| compound | space group | system | functional | average Pt 4f7/2 binding energy (core-hole method) [eV] | maximum Pt 4f7/2 BE difference between sites [eV] |
|---|---|---|---|---|---|
| Pt3GeSi5 | Imm2 | element: Pt | r2SCAN, with a core hole | 73.63 | 0.09 |
| PaPtP | I4_1md | element: Pt | r2SCAN, with a core hole | 72.92 | 0.00 |